First-principles data

Within r²SCAN, La3Si4 (lanthanum silicide) in No. 71 is found to have an incompressibility of 78 GPa.

the Sc-Zr-Ag compound ScZr2Ag in No. 99 was studied in r²SCAN, where its incompressibility equals 87 GPa.

Within r2SCAN+rVV10, NbMo2Te4Se2 in R3m is found to have an incompressibility of 40 GPa.

Within r²SCAN, Hf2NiAsP in P63/mmc is found to have an incompressibility of 167 GPa.

Within r²SCAN, D019 WCo3 in P63/mmc is found to have an incompressibility of 254 GPa.

Within r²SCAN, the Ca-Mg-In compound Ca4MgIn in No. 12 is found to have an incompressibility of 25 GPa.

Ni8In2Se (nickel indium selenide) in No. 123 was studied in r²SCAN, where its incompressibility equals 169 GPa.

Ag6 Cl1 F7 in No. 146 was studied in r²SCAN, where its incompressibility equals 56 GPa.

Within r2SCAN+U, Sr4CoMn2O9 in P1 is found to have an incompressibility of 118 GPa.

ordered ScSe0.25S0.75 in No. 194 was studied in r²SCAN, where its incompressibility equals 102 GPa.

Within r2SCAN+rVV10, K2Ce2NpS6 (potassium cerium neptunium sulfide) in No. 12 is found to have an incompressibility of 34 GPa.

Within r2SCAN+U, MnCrSbF6 in C2/c is found to have an incompressibility of 48 GPa.

the Sr-Mg-Ir compound SrMg2Ir in No. 63 was studied in r²SCAN, where its incompressibility equals 47 GPa.

the Ta-V-Co compound TaVCo in No. 38 was studied in r²SCAN, where its incompressibility equals 209 GPa.

BaCaPd4Sn2 in P-6m2 was studied in r²SCAN, where its incompressibility equals 54 GPa.

the Ti-Rh compound Ti2Rh in No. 139 was studied in r²SCAN, where its incompressibility equals 174 GPa.